Computed values

Crystal & Symmetry & Theory & Magnetic moment per atom [Bohr magnetons per atom] \\
\hline
CsRu(PO4)2 & P-3 & r2SCAN & 0.00 \\
Y6Co2In & Immm, No. 71 & r2SCAN & 0.04 \\
K2IrBr2Cl4 & I4/mmm & r2SCAN+rVV10 & 0.11 \\
CoBi3 & P21/c, No. 14 & r2SCAN+rVV10 & 0.00 \\
V2Pd4Cu3 & C2/m, No. 12 & r2SCAN & 0.00 \\
Rb3Cu2MgBr9 & P-3m1, No. 164 & r2SCAN+rVV10 & 0.00 \\
K4Ac3CdO8 & C2/m, No. 12 & r2SCAN & 0.06 \\
TiNi2Pt8 & C2/m & r2SCAN & 0.25 \\
YCu3Ni4O12 & Im-3, No. 204 & r2SCAN+U & 0.20 \\
Cs2KFe(CN)6 (dicesium potassium hexacyanoferrate(III)) & P21/c, No. 14 & r2SCAN & 0.06 \\
Cr3Si4 & I4/mmm & r2SCAN & 0.00 \\
CuMnAu2O6 & C2/c, No. 15 & r2SCAN+U & 0.00 \\